First-principles data

- Li4MgSeS2 (space group R3m), temperature: 300, bands: hse06, carriers: holes, doping: 19: r2SCAN's bands fitted to HSE06's (with spin-orbit coupling) energy gap E_g of the band structure used, at the HSE06+SOC level 4.05 eV
- La2SbH3 (space group P-3m1), temperature: 300, bands: hse06, carriers: holes, doping: 19: r2SCAN's bands fitted to HSE06's (with spin-orbit coupling) energy gap E_g of the band structure used, at the HSE06+SOC level 1.07 eV
- PbICl (space group Pnma), temperature: 300, bands: hse06, carriers: holes, doping: 19: r2SCAN's bands fitted to HSE06's (with spin-orbit coupling) energy gap E_g of the band structure used, at the HSE06+SOC level 2.77 eV
- Li2CoRhS4 (space group P2/m), temperature: 300, bands: hse06, carriers: holes, doping: 19: r2SCAN's bands fitted to HSE06's (with spin-orbit coupling) energy gap E_g of the band structure used, at the HSE06+SOC level 1.83 eV